DFT results

Formula; Symmetry; System; Functional; Remark; Result
CaF2; Fm-3m; Ni substituting for Ca, 1 in 8; r2SCAN+rVV10; -; "net spin moment of the cell 2 μB; largest spin moment on one atom 1.789 μB"
Rb2PdSSe; Imm2; neutral Va_Pd center, 35-atom host supercell; PBEsol; -; "net spin moment of the cell 0.000 μB; largest spin moment on one atom 0.272 μB"
vanadium oxide V5O12; P1; neutral Va_O center (site 8 of 12), 34-atom host supercell; PBEsol; -; "net spin moment of the cell 3.996 μB; largest spin moment on one atom 0.536 μB"
LiH3N3C3O3Cl; R3m; S substituting for Cl, 1 in 4; TASK; -; "net spin moment of the cell 1.001 μB; largest spin moment on one atom 0.547 μB"
Ag2GeS3; Cmc21; Re_Ge center, 25% Re substitution; v2-sregTM; -; "net spin moment of the cell 0.993 μB; largest spin moment on one atom 0.630 μB"
Rb2ReFCl5; I4mm; S_Cl center (site 1 of 2), 1 in every 20 substituted; r2SCAN; -; "net spin moment of the cell 9 μB; largest spin moment on one atom 1.615 μB"
GeSe2; Fdd2; Sc substituting for Ge (site 1 of 2), 1 in 12; DD-RSH-CAM; doubtful; net spin moment of the cell 1 μB
MgMnC2O6; R-3; neutral Mg_Mn center, 40-atom host supercell; WC; -; "net spin moment of the cell 15 μB; largest spin moment on one atom 4.196 μB"
W6PCl17; Imm2; neutral Cl vacancy (site 3 of 8), 24-atom cell; SOGGA11; doubtful; "net spin moment of the cell 0.490 μB; largest spin moment on one atom 0.086 μB"
K2PtTe2; C2/m; Sb substituting for Te, 1 in 14; r2SCAN; -; "net spin moment of the cell 1 μB; largest spin moment on one atom 0.241 μB"
strontium copper fluoride SrCuF4; I4/mcm; neutral Va_Cu center, 24-atom host supercell; HLE17; -; "net spin moment of the cell 3 μB; largest spin moment on one atom 0.988 μB"
rhombohedral beta-CuCNS; -; vanadium substituting for Cu, 25% V substitution; TPSS; -; "net spin moment of the cell 4 μB; largest spin moment on one atom 2.133 μB"